An ordered monolayer of the amine C4H11N (R-NH2 → RNH2*, R = butyl) on bare tetragonal SrTiO3(001), SrO-ended (Γ = 3.3 molecules nm⁻², 1/cell) was studied in rev-vdW-DF2 (remark: this kind of calculation missed its lab check; such changes were mostly too negative), where its change in work function on coating (the step in the vacuum level, with no band bending) equals 0.10 eV. Within BEEF-vdW on rev-vdW-DF2 geometries, an ordered monolayer of the thiol C7H8S (R-SH → RS* + ½ H2, R = benzyl) on bare Ir(111) (4.49 molecules per nm², 2 per cell) (remark: this kind of calculation missed its lab check; such changes were mostly too negative) is found to have a change in work function on coating of -1.86 eV.